yttrium ferroborate (P3₁21); r²SCAN+U; C11: 317 GPa; C12: 145 GPa; C13: 97.4 GPa; C33: 209 GPa; C44: 57.0 GPa; C14: 22.0 GPa
Cu₃NiCr₈S₁₆ (R3m); DFT (r2SCAN); C11: 145 GPa; C12: 70.7 GPa; C13: 65.4 GPa; C33: 152 GPa; C44: 34.3 GPa; C14: -6.0 GPa
Zr₄NbFe₅ (P4/mmm); DFT (r2SCAN); C11: 267 GPa; C12: 77.4 GPa; C13: 80.5 GPa; C33: 260 GPa; C44: 37.3 GPa; C66: 40.4 GPa
TiMn₄Al (F-43m); DFT (r2SCAN); C11: 193 GPa; C12: 48.7 GPa; C44: 90.2 GPa
Nd₄Mg₃Co₂ (P2/m); DFT (r2SCAN); C46: -4.3 GPa
TiFeRhGa (F-43m); DFT (r2SCAN); C11: 319 GPa; C12: 116 GPa; C44: 123 GPa
Sr₂Zn₅Al₃ (P-4m2); DFT (r2SCAN); C11: 105 GPa; C12: 18.3 GPa; C13: 45.4 GPa; C33: 83.2 GPa; C44: 33.0 GPa; C66: 25.2 GPa
SrPd₂S₄ (P2₁/m); DFT (r2SCAN); C44: 21.0 GPa; C55: 27.7 GPa; C66: 19.3 GPa; C15: -7.5 GPa; C25: -15.8 GPa; C35: 1.2 GPa
MgV6O15 (Cm); r²SCAN+U; C44: 40.7 GPa; C55: 32.7 GPa; C66: 45.2 GPa; C15: -12.7 GPa; C25: -11.9 GPa; C35: -6.2 GPa
Ti7W6O30 (P1); r²SCAN+U; C24: -8.1 GPa; C25: 3.9 GPa; C26: 0.0 GPa; C34: -0.8 GPa; C35: -1.2 GPa; C36: -1.4 GPa
Zr4PtGa3 (Pmm2); DFT (r2SCAN); C11: 172 GPa; C12: 136 GPa; C13: 73.0 GPa; C22: 199 GPa; C23: 76.3 GPa; C33: 264 GPa
CaLa4Pt4 (I4/m); DFT (r2SCAN); C16: 6.9 GPa